{"formula": "TaVSe5", "sg": "I4mm", "case": "in the TaNbSe5 lattice", "xc": "DFT-LDA", "total magnetic moment per atom [μB per atom]": 0.00}